Relaxed structures from a DFT study of these cases:
- C on O's site with added H near the interface of amorphous HfO2 on amorphous InGaZnO4
- C on O's site near the interface of amorphous HfO2 on amorphous InGaZnO4

They can include metastable forms and reference structures, such as a clean host or a free molecule. Learned potentials proposed many of the starting structures, and made any amorphous part.

A periodic cell (CGa20HHf40In20O159Zn20, charge -1), relaxed in r2SCAN:
261
Lattice="11 0 0 0 11 0 0 0 26.3517" pbc="T T T"
O 7.852 1.069 0.037
O 6.052 8.43 0.099
In 1.732 9.35 0.218
O 5.197 0.108 0.434
O 4.367 5.75 0.458
Ga 0.879 4.396 0.725
O 3.433 8.296 0.694
In 9.49 2.234 0.87
O 10.391 5.657 0.918
Zn 5.272 2.046 0.975
O 0.222 8.023 1.109
O 7.632 9.812 1.533
Zn 7.017 7.566 1.588
O 7.212 5.487 1.683
In 4.854 9.604 1.802
In 9.714 9.628 1.848
O 0.76 10.356 1.83
In 1.895 1.103 1.88
Zn 7.293 0.637 2.049
O 0.809 2.921 2.003
O 1.859 5.444 1.975
O 3.697 2.18 2.152
O 6.692 2.468 2.302
Ga 9.008 5.572 2.282
In 3.657 6.637 2.269
O 8.825 7.521 2.299
Ga 0.656 6.829 2.462
O 9.282 0.906 2.617
O 9.258 3.719 2.653
Zn 2.947 3.803 2.814
Zn 6.22 4.235 2.83
O 5.397 7.801 2.766
O 3.228 10.512 2.784
O 1.963 7.9 3.15
O 4.539 4.838 3.406
O 5.862 10.919 3.363
Ga 1.648 9.701 3.549
Zn 4.241 0.998 3.694
O 10.487 5.989 3.658
Zn 8.212 2.488 3.848
In 0.127 3.902 3.831
O 10.362 9.362 3.911
O 1.279 0.691 4.073
O 2.043 3.984 4.528
O 7.706 6.034 4.456
In 9.17 7.667 4.522
In 10.257 0.435 4.58
In 5.837 7.231 4.725
O 3.692 6.783 4.755
Ga 6.912 10.437 4.761
O 6.822 3.281 5.017
O 7.339 8.712 4.952
O 8.237 0.702 5.205
O 10.208 2.634 5.18
O 3.81 1.804 5.393
O 2.237 9.551 5.367
In 3.689 4.795 5.482
Ga 7.31 4.857 5.823
Ga 2.999 7.98 5.914
Zn 5.544 2.181 6.026
In 2.087 0.692 6.079
O 6.022 0.169 6.228
O 5.673 5.638 6.242
O 9.916 7.586 6.483
O 4.789 8.402 6.495
O 0.064 10.734 6.458
Zn 0.452 8.813 6.761
Ga 10.619 3.095 6.951
Ga 7.854 0.949 7.082
O 0.183 4.829 7.066
O 8.461 4.822 7.224
O 1.852 7.458 7.216
Ga 4.904 10.089 7.188
O 3.283 4.683 7.497
Ga 9.838 6.063 7.494
O 1.042 1.963 7.567
Zn 5.614 6.988 7.688
O 3.311 10.82 7.697
O 9.237 2.117 7.762
O 6.589 2.223 7.764
Zn 1.689 5.685 8.042
O 8.575 10.543 8.015
In 10.507 0.358 8.403
O 7.351 7.093 8.53
O 5.971 9.86 8.634
O 0.851 9.573 8.802
In 7.892 3.573 8.98
O 10.666 6.654 9.137
In 7.859 8.972 9.131
Zn 5.423 1.765 9.227
Zn 2.048 2.271 9.159
Ga 4.191 4.647 9.154
O 4.575 6.539 9.251
Ga 2.598 10.09 9.269
H 5.793 10.594 9.298
O 3.857 2.836 9.442
O 9.789 4.158 9.573
O 6.1 4.46 9.66
Ga 0.175 8.287 9.952
O 2.494 5.429 10.147
O 3.732 8.907 10.071
O 2.338 0.534 10.335
O 10.329 0.813 10.354
In 6.44 6.458 10.446
O 9.505 8.804 10.415
Ga 9.879 5.687 10.578
Ga 3.254 7.138 10.603
C 5.475 0.577 10.761
O 1.347 2.867 10.842
O 6.632 8.588 10.959
O 8.168 2.737 11.087
O 1.513 7.877 11.138
In 10.297 2.74 11.179
Ga 5.082 9.707 11.165
O 8.324 6.236 11.366
Zn 0.826 0.315 11.569
In 7.442 0.771 11.589
In 3.792 1.72 11.607
Ga 1.843 4.407 11.695
O 0.006 5.052 11.876
O 4.653 6.664 11.935
O 3.637 3.814 12.112
In 8.628 8.31 12.299
O 0.329 9.886 12.686
O 8.354 10.334 12.699
O 4.379 9.455 12.844
Zn 7.841 3.575 12.856
Ga 4.614 5.096 12.903
O 10.739 1.624 13.014
Ga 0.983 8.219 13.011
O 2.651 1.002 13.241
O 10.339 7.315 13.273
O 7.178 1.807 13.377
O 6.313 4.626 13.48
O 1.917 6.573 13.474
Zn 5.489 8.094 13.525
O 1.33 3.898 13.579
O 7.284 7.706 13.746
Zn 9.949 10.876 13.653
O 9.148 4.544 14.044
Hf 0.116 5.524 14.033
Zn 3.182 10.266 14.102
Zn 7.86 6.041 14.216
Hf 1.292 2.053 14.337
O 4.138 5.379 14.718
O 1.82 8.753 14.736
Hf 7.151 1.052 15.132
Hf 2.888 7.002 15.276
O 4.676 8.013 15.329
O 5.403 2.305 15.4
O 8.857 10.986 15.37
O 0.586 0.315 15.501
Hf 5.587 4.275 15.535
O 10.965 2.83 15.845
O 2.684 2.445 15.883
O 1.596 5.517 15.898
O 10.158 5.992 15.866
O 5.806 10.747 15.861
O 8.265 2.457 15.985
O 7.237 5.34 15.99
O 3.178 10.606 16.019
Hf 9.146 4.275 16.299
Hf 9.972 1.149 16.56
Hf 4.253 1.175 16.657
Hf 1.259 9.733 16.662
Hf 5.715 8.931 16.805
O 7.449 8.056 16.934
O 2.325 7.801 17.145
O 10.727 8.239 17.123
Hf 1.677 3.362 17.431
Hf 0.539 6.405 17.439
O 5.267 4.384 17.465
O 10.811 4.326 17.669
O 10.422 10.594 17.811
O 5.023 7.372 17.994
O 5.755 1.467 18.057
O 8.288 4.582 18.1
Hf 8.988 8.76 18.136
Hf 6.717 6.07 18.178
O 9.309 1.958 18.337
O 3.377 2.299 18.303
O 2.192 10.29 18.331
O 5 9.917 18.533
O 0.944 1.995 18.642
O 2.054 5.134 18.574
O 7.896 10.41 18.558
Hf 3.464 8.493 19.035
Hf 5.144 3.215 19.183
O 8.103 7.18 19.199
O 10.56 6.124 19.338
Hf 9.8 3.75 19.356
Hf 9.621 0.411 19.642
Hf 6.243 0.253 19.737
Hf 2.461 0.842 19.703
O 1.609 7.78 19.713
O 5.852 5.269 19.792
O 9.935 8.959 19.976
O 6.783 2.492 20.164
O 4.486 1.276 20.385
Hf 1.351 5.758 20.377
O 0.476 0.18 20.617
O 8.654 4.773 20.638
O 2.923 9.928 20.622
O 4.21 7.607 20.685
O 9.646 2.182 20.801
O 4.097 3.846 20.813
O 0.397 4.029 20.762
O 8.047 0.178 20.915
Hf 9.232 6.71 20.928
Hf 0.748 9.129 21.059
O 2.214 2.007 21.399
O 5.931 9.929 21.451
Hf 4.648 5.732 21.612
Hf 7.447 3.554 21.723
O 0.127 7.043 21.768
O 7.855 7.852 21.85
Hf 0.33 2.239 21.896
O 2.514 5.939 22
Hf 4.067 2.341 22.324
O 6.49 5.224 22.334
Hf 4.138 9.227 22.261
Hf 7.856 9.802 22.387
O 2.045 8.697 22.621
O 10.042 9.573 22.57
O 3.978 0.228 22.839
O 6.099 2.42 22.871
O 8.953 5.743 22.922
O 5.062 7.412 23.11
O 4.127 4.309 23.23
O 8.634 2.967 23.26
O 0.592 0.83 23.467
O 0.352 3.412 23.536
Hf 1.504 6.97 23.46
Hf 7.228 6.761 23.575
O 8.495 0.151 23.997
O 7.249 8.789 24.12
O 3.223 2.132 24.289
Hf 9.669 4.448 24.349
Hf 10.367 10.442 24.374
O 6.099 0.314 24.529
O 3.917 9.284 24.534
Hf 7.257 2.024 24.575
O 0.073 6.042 24.629
O 2.931 6.36 24.715
Hf 4.101 0.263 24.858
O 5.867 5.858 24.898
O 0.585 8.655 24.886
Hf 1.178 2.094 25.015
Hf 4.009 4.38 25.195
O 8.446 6.372 25.323
Hf 4.551 7.437 25.346
O 8.245 3.607 25.649
O 5.565 3.062 25.689
Hf 7.248 10.057 25.781
O 10.756 0.855 25.919
O 10.743 3.4 25.944
Hf 10.135 7.305 25.888
O 9.282 9.287 25.907
O 2.261 3.715 26.016
O 2.36 0.421 26.103
Zn 6.93 4.932 26.223

A periodic cell (CGa20HHf40In20O159Zn20, charge -1), relaxed in r2SCAN:
261
Lattice="11 0 0 0 11 0 0 0 26.3517" pbc="T T T"
O 7.832 1.058 0.02
O 6.037 8.411 0.077
In 1.774 9.351 0.326
O 5.197 0.09 0.417
O 4.464 5.616 0.416
Ga 0.897 4.484 0.826
O 3.424 8.186 0.786
In 9.368 2.302 0.877
O 10.366 5.639 0.909
Zn 5.247 2.033 0.992
O 0.314 8.017 1.254
Zn 7.021 7.496 1.513
O 7.555 9.827 1.538
O 7.194 5.436 1.709
In 1.83 1.177 1.777
In 4.908 9.551 1.777
In 9.654 9.67 1.878
O 0.703 10.411 1.888
Zn 7.261 0.631 2.087
O 1.851 5.65 2.076
O 3.678 2.146 2.158
O 6.748 2.475 2.198
O 0.959 3.085 2.155
In 3.828 6.417 2.212
O 8.82 7.511 2.195
Ga 9.01 5.58 2.254
O 9.248 0.98 2.621
O 3.204 10.525 2.561
O 9.274 3.751 2.693
Ga 0.714 6.981 2.724
O 5.446 7.744 2.718
Zn 6.249 4.168 2.924
Zn 2.872 3.656 3.013
O 4.512 4.695 3.432
O 5.813 10.895 3.386
Ga 1.749 9.978 3.595
Zn 4.177 0.928 3.696
O 10.414 6.05 3.704
Zn 8.235 2.48 3.872
O 1.481 8.181 3.876
In 0.058 3.987 3.957
O 9.909 9.478 3.962
O 1.242 0.776 4.093
O 7.604 6.035 4.468
O 3.616 6.788 4.477
In 9.034 7.665 4.542
In 10.212 0.462 4.607
O 1.964 4.064 4.676
In 5.748 7.255 4.723
Ga 6.874 10.43 4.788
O 6.722 3.26 4.911
O 7.228 8.699 5.041
O 8.173 0.716 5.23
O 10.133 2.614 5.204
O 2.816 9.948 5.232
O 3.778 1.886 5.341
In 3.649 4.901 5.51
Ga 2.786 8.102 5.475
Ga 7.173 4.81 5.783
Zn 5.496 2.144 6.044
In 2.13 0.775 6.143
O 5.971 0.109 6.283
O 5.586 5.654 6.268
O 4.605 8.277 6.335
O 0.133 10.679 6.439
O 9.628 7.622 6.597
Zn 0.199 8.778 6.729
O 1.677 7.602 6.828
O 10.875 4.907 6.907
Ga 10.474 3.124 6.993
Ga 7.803 0.904 7.098
O 8.326 4.572 7.137
Ga 4.83 9.928 7.093
O 3.112 5.066 7.499
O 0.972 1.981 7.583
Zn 1.39 5.855 7.608
Ga 9.435 6.047 7.583
O 6.557 2.176 7.733
Zn 5.558 7.123 7.692
O 9.207 2.024 7.811
O 3.398 10.841 7.81
O 8.578 10.497 7.99
In 10.522 0.334 8.393
O 7.653 6.769 8.443
O 5.931 9.206 8.409
In 8.039 8.743 8.842
O 3.863 2.87 8.866
O 0.908 9.563 8.859
In 7.786 3.488 8.978
Ga 4.099 4.694 9.086
O 10.781 6.599 9.07
Zn 5.28 1.689 9.163
Zn 2.116 2.229 9.156
O 4.649 6.573 9.29
Ga 2.623 10.106 9.326
O 9.704 4.156 9.456
O 6.019 4.392 9.7
Ga 0.267 8.216 9.957
O 3.734 8.919 10.221
Ga 5.481 9.647 10.206
O 9.567 8.716 10.306
O 2.442 0.539 10.438
O 10.317 0.778 10.355
O 2.712 5.324 10.381
In 6.517 6.321 10.408
Ga 9.925 5.651 10.493
C 5.615 0.515 10.645
Ga 3.327 7.078 10.681
O 6.802 8.449 10.749
O 1.315 2.837 10.751
O 8.188 2.711 11.089
In 10.294 2.748 11.108
O 1.577 7.806 11.186
O 8.382 6.16 11.345
In 7.562 0.689 11.515
Zn 0.833 0.36 11.563
Ga 1.961 4.22 11.721
In 4.022 1.371 11.837
O 0.003 4.937 11.79
O 4.704 6.609 12.005
H 3.753 9.374 12.032
O 3.762 3.532 12.134
In 8.615 8.273 12.172
O 8.498 10.284 12.623
O 0.486 9.92 12.74
Zn 7.847 3.473 12.87
Ga 4.638 4.95 12.855
O 4.173 9.473 12.901
O 10.806 1.631 12.99
O 10.336 7.305 13.136
Ga 0.996 8.211 13.067
O 7.143 1.689 13.33
O 2.712 0.974 13.378
Zn 5.393 8.051 13.409
O 6.348 4.561 13.459
O 1.396 3.916 13.556
O 1.866 6.562 13.603
O 7.219 7.71 13.603
Zn 10.019 10.865 13.656
Hf 0.042 5.501 13.851
O 9.122 4.555 14.005
Zn 7.757 6.029 14.1
Zn 2.995 10.22 14.267
Hf 1.312 2.069 14.379
O 4.173 5.345 14.666
O 1.754 8.707 14.852
Hf 7.162 1.077 15.143
O 8.888 0.034 15.344
O 4.662 8.008 15.28
O 5.426 2.321 15.411
Hf 2.905 6.932 15.354
O 0.624 0.329 15.536
Hf 5.624 4.29 15.54
O 10.964 2.858 15.81
O 10.38 5.951 15.778
O 2.708 2.439 15.912
O 7.276 5.386 15.941
O 5.825 10.764 15.864
O 8.289 2.513 15.957
O 1.881 5.389 16.199
O 3.204 10.567 16.153
Hf 9.197 4.33 16.259
Hf 9.991 1.187 16.563
Hf 4.276 1.183 16.686
Hf 5.668 8.937 16.792
Hf 1.217 9.723 16.755
O 7.42 8.094 16.959
O 2.32 7.822 17.214
O 10.707 8.207 17.185
Hf 1.764 3.449 17.455
O 5.317 4.403 17.468
Hf 0.603 6.398 17.509
O 10.854 4.348 17.671
O 10.42 10.611 17.81
O 5.002 7.382 17.983
O 5.771 1.483 18.079
O 8.339 4.647 18.057
Hf 6.726 6.103 18.182
Hf 8.976 8.778 18.175
O 9.324 1.984 18.337
O 3.406 2.328 18.323
O 2.139 10.298 18.419
O 5.001 9.931 18.549
O 7.905 10.447 18.592
O 0.965 2.068 18.684
O 2.089 5.131 18.735
Hf 3.452 8.521 19.077
Hf 5.171 3.243 19.206
O 8.107 7.204 19.224
Hf 9.829 3.777 19.353
O 10.576 6.13 19.369
Hf 9.617 0.439 19.662
Hf 2.439 0.893 19.732
Hf 6.244 0.266 19.77
O 5.852 5.308 19.786
O 1.604 7.799 19.777
O 9.936 9.011 20.004
O 6.796 2.517 20.191
O 4.485 1.3 20.411
Hf 1.35 5.782 20.473
O 8.636 4.789 20.604
O 0.465 0.222 20.655
O 4.22 7.634 20.713
O 2.925 9.954 20.67
O 9.631 2.217 20.816
O 4.114 3.867 20.824
O 0.361 4.066 20.838
O 8.055 0.2 20.949
Hf 9.239 6.701 20.952
Hf 0.743 9.166 21.108
O 2.2 2.044 21.442
O 5.937 9.946 21.483
Hf 4.666 5.75 21.625
Hf 7.494 3.569 21.757
O 0.117 7.07 21.828
Hf 0.307 2.273 21.939
O 7.888 7.859 21.875
O 2.529 5.981 22.07
Hf 4.075 2.361 22.334
O 6.509 5.246 22.33
Hf 4.136 9.251 22.288
Hf 7.883 9.81 22.414
O 10.075 9.589 22.622
O 2.037 8.732 22.675
O 3.956 0.254 22.872
O 6.112 2.439 22.875
O 8.965 5.701 22.926
O 5.048 7.432 23.142
O 4.137 4.32 23.218
O 8.654 2.981 23.317
O 0.573 0.864 23.508
Hf 1.497 7.006 23.524
O 0.343 3.448 23.597
Hf 7.275 6.764 23.609
O 8.51 0.145 24.026
O 7.28 8.793 24.137
O 3.236 2.196 24.343
Hf 9.663 4.503 24.444
Hf 10.386 10.457 24.437
O 6.096 0.314 24.507
Hf 7.259 2.021 24.581
O 3.916 9.289 24.588
O 0.077 6.082 24.693
O 2.925 6.332 24.765
Hf 4.095 0.275 24.882
O 5.915 5.871 24.883
O 0.605 8.675 24.993
Hf 1.139 2.143 25.051
Hf 3.961 4.313 25.174
O 8.503 6.404 25.32
Hf 4.563 7.408 25.316
O 5.563 3.051 25.693
O 8.222 3.621 25.702
Hf 7.233 10.072 25.787
O 10.744 0.897 25.968
O 10.749 3.417 26.043
Hf 10.163 7.325 26.014
O 9.295 9.311 25.987
O 2.333 0.423 26.096
O 2.231 3.743 26.087
Zn 6.769 4.829 26.288

A periodic cell (CGa20HHf40In20O159Zn20, charge -1), relaxed in r2SCAN:
261
Lattice="11 0 0 0 11 0 0 0 26.3517" pbc="T T T"
O 7.818 1.035 0.014
O 6.062 8.388 0.058
In 1.754 9.328 0.266
O 4.435 5.665 0.433
O 5.152 0.059 0.459
Ga 0.875 4.44 0.772
O 3.428 8.221 0.775
In 9.335 2.297 0.888
O 10.358 5.633 0.92
Zn 5.242 2.021 1.009
O 0.333 7.977 1.176
O 7.57 9.814 1.541
Zn 7.058 7.64 1.604
O 7.23 5.519 1.73
O 0.683 10.392 1.81
In 1.828 1.136 1.864
In 4.765 9.602 1.874
In 9.657 9.691 1.866
O 1.9 5.553 1.988
Zn 7.236 0.612 2.107
O 0.918 3.049 2.108
O 3.665 2.135 2.163
O 6.774 2.483 2.191
Ga 9.029 5.618 2.328
In 3.826 6.46 2.273
O 8.88 7.574 2.268
O 9.227 0.938 2.628
Ga 0.756 6.891 2.604
O 9.262 3.752 2.702
O 5.441 7.804 2.728
O 3.099 10.511 2.818
Zn 2.841 3.715 2.912
Zn 6.277 4.206 2.855
O 4.53 4.636 3.371
O 5.789 10.964 3.414
O 1.828 8.038 3.534
Ga 1.403 9.882 3.609
Zn 4.116 0.961 3.74
O 10.493 6.036 3.687
Zn 8.191 2.522 3.888
In 0.088 3.937 3.939
O 10.313 9.478 3.932
O 1.143 0.863 4.079
O 7.722 6.11 4.463
O 3.751 6.686 4.535
O 1.999 4.108 4.636
In 9.199 7.723 4.573
In 10.145 0.528 4.672
In 5.84 7.394 4.748
O 6.707 3.373 4.933
O 7.401 8.809 4.914
Ga 6.792 10.485 4.857
O 8.119 0.793 5.243
O 10.078 2.712 5.256
Ga 2.817 8.082 5.323
O 3.737 1.839 5.41
O 1.963 9.758 5.425
In 3.79 4.807 5.457
O 4.55 8.858 5.651
Ga 7.279 4.905 5.787
Zn 5.487 2.205 6.004
In 1.996 0.782 6.149
O 5.7 5.803 6.271
O 5.994 0.199 6.395
O 10.894 10.828 6.549
O 9.836 7.688 6.568
O 1.887 7.492 6.813
Zn 0.46 8.882 6.752
Ga 7.735 0.992 7.14
Ga 10.437 3.208 7.05
O 10.937 4.963 7.057
Ga 4.839 9.91 7.114
O 8.39 4.725 7.193
Zn 1.629 5.713 7.38
O 3.281 4.724 7.472
O 0.934 2.06 7.615
O 6.498 2.344 7.72
Ga 9.522 6.216 7.663
O 3.354 10.821 7.744
Zn 5.804 6.984 7.794
O 9.133 2.127 7.852
O 5.925 8.874 8.1
O 8.405 10.642 8.191
In 10.397 0.4 8.49
O 7.766 6.862 8.634
O 0.831 9.572 8.816
Zn 5.228 1.553 8.958
In 7.814 3.595 9.014
In 7.795 8.918 9.076
Zn 1.99 2.311 9.191
Ga 4.131 4.651 9.196
O 10.63 6.719 9.201
O 4.647 6.516 9.29
Ga 2.598 10.084 9.283
O 3.822 2.813 9.396
O 9.749 4.136 9.579
O 6.067 4.433 9.772
Ga 0.139 8.328 10.012
O 3.729 8.883 10.097
O 2.299 0.523 10.36
O 2.661 5.388 10.368
C 5.53 0.497 10.525
O 10.174 0.824 10.46
In 6.486 6.385 10.51
O 9.442 8.848 10.486
Ga 9.933 5.67 10.567
Ga 3.297 7.123 10.655
O 1.285 2.865 10.876
O 6.703 8.517 10.938
Ga 5.173 9.683 11.046
O 1.519 7.907 11.159
In 10.267 2.775 11.284
O 8.181 2.91 11.337
In 7.45 0.924 11.415
O 8.345 6.036 11.483
Zn 0.8 0.335 11.592
In 3.914 1.619 11.569
Ga 1.892 4.349 11.762
O 0.046 5.082 11.9
O 4.768 6.613 12.027
O 3.658 3.651 12.204
In 8.649 8.454 12.367
O 0.188 9.83 12.614
Zn 8.043 4.452 12.697
O 4.585 9.471 12.8
Ga 4.632 4.987 12.901
Ga 1.011 8.225 13.007
O 8.111 10.629 12.953
O 10.816 1.574 13.064
O 2.724 0.944 13.235
O 6.449 1.675 13.156
H 6.271 2.647 13.206
O 6.264 4.29 13.447
O 1.991 6.58 13.434
O 10.351 7.359 13.372
Zn 5.588 8.011 13.491
O 1.365 3.887 13.616
Zn 9.979 10.874 13.68
O 7.416 7.659 13.771
Hf 0.13 5.537 14.038
O 9.38 4.449 14.099
Zn 3.37 10.242 14.066
Hf 1.394 2.028 14.338
O 4.202 5.351 14.736
O 1.923 8.777 14.675
Hf 7.224 0.834 14.831
Hf 2.951 6.982 15.217
Zn 8.345 6.979 15.262
O 4.751 8.019 15.303
O 5.567 2.255 15.448
O 8.924 10.815 15.389
O 0.656 0.268 15.515
Hf 5.69 4.246 15.522
O 8.331 2.31 15.71
O 1.503 5.613 15.812
O 2.759 2.441 15.893
O 0.046 2.739 15.883
O 10.008 6.079 15.924
O 5.957 10.729 15.857
O 7.289 5.351 15.957
O 3.316 10.58 15.997
Hf 9.178 4.148 16.205
Hf 9.988 1.067 16.523
Hf 4.361 1.179 16.649
Hf 1.387 9.71 16.617
O 7.641 8.191 16.712
Hf 5.789 8.902 16.79
O 2.433 7.779 17.117
O 10.819 8.264 17.11
Hf 1.676 3.297 17.443
O 5.325 4.282 17.483
Hf 0.571 6.409 17.453
O 10.828 4.335 17.584
O 10.421 10.584 17.863
O 8.294 4.467 18.031
O 5.185 7.305 17.955
O 5.751 1.399 18.123
Hf 9.068 8.781 18.145
Hf 6.716 5.903 18.249
O 9.319 1.978 18.257
O 3.374 2.238 18.311
O 2.245 10.283 18.309
O 2.054 5.105 18.537
O 5.054 9.836 18.528
O 7.921 10.375 18.603
O 0.932 2.001 18.708
Hf 3.505 8.457 19.034
O 8.114 7.151 19.086
Hf 5.126 3.14 19.222
Hf 9.822 3.782 19.308
O 10.573 6.055 19.318
Hf 9.616 0.474 19.619
Hf 2.461 0.81 19.716
O 1.616 7.742 19.668
Hf 6.26 0.208 19.784
O 5.858 5.161 19.84
O 9.949 8.794 20.003
O 6.778 2.436 20.198
O 4.469 1.236 20.417
Hf 1.38 5.734 20.386
O 0.446 0.126 20.597
O 8.626 4.779 20.575
O 2.936 9.873 20.61
O 4.22 7.535 20.66
O 9.633 2.224 20.774
O 4.042 3.813 20.822
O 0.411 4.027 20.774
O 8.082 0.159 20.933
Hf 9.244 6.715 20.888
Hf 0.745 9.086 21.065
O 2.185 1.957 21.424
O 5.935 9.902 21.465
Hf 7.479 3.535 21.729
Hf 4.637 5.68 21.654
O 0.145 6.995 21.755
O 7.849 7.815 21.819
Hf 0.31 2.255 21.916
O 2.513 5.918 22.026
Hf 4.05 2.307 22.343
O 6.492 5.191 22.343
Hf 4.134 9.203 22.284
Hf 7.897 9.766 22.393
O 2.042 8.667 22.624
O 10.062 9.527 22.583
O 3.956 0.188 22.862
O 6.088 2.399 22.854
O 8.963 5.699 22.901
O 5.045 7.398 23.117
O 4.122 4.276 23.239
O 8.618 2.957 23.301
O 0.549 0.833 23.472
Hf 1.496 6.946 23.494
O 0.326 3.418 23.563
Hf 7.252 6.735 23.569
O 8.488 0.099 23.998
O 7.283 8.754 24.108
O 3.188 2.112 24.299
Hf 9.644 4.466 24.401
Hf 10.361 10.428 24.407
O 6.072 0.282 24.537
Hf 7.204 2.015 24.594
O 3.89 9.255 24.573
O 0.065 6.043 24.667
O 2.926 6.327 24.736
Hf 4.074 0.242 24.889
O 5.888 5.839 24.877
O 0.588 8.642 24.934
Hf 1.126 2.092 25.039
Hf 3.991 4.32 25.206
O 8.479 6.346 25.311
Hf 4.561 7.405 25.358
O 5.514 2.972 25.668
O 8.193 3.608 25.688
Hf 7.223 10.034 25.781
O 10.717 0.855 25.921
O 10.719 3.386 26.011
O 2.227 3.715 26.034
Hf 10.158 7.3 25.977
O 9.282 9.27 25.964
O 2.328 0.404 26.118
Zn 6.942 5.01 26.264
